Computed values

Task: estimate the HSE06 result for CoIrGe2 [P21] (remark: doubtful: it includes the strain energy of another functional's geometry).
Answer: ΔE_mix vs. P213 CoGe and P213 IrGe -13.40 meV/atom